formula, space group, theory, theoretical least direct gap [eV], theoretical band gap with spin-orbit coupling [eV], theoretical least direct gap with spin-orbit coupling [eV]
Na3TeF, Pm-3m, HSE, 3.49, 3.15, 3.25
NiYSb, F-43m, HSE, 1.50, 0.38, 1.31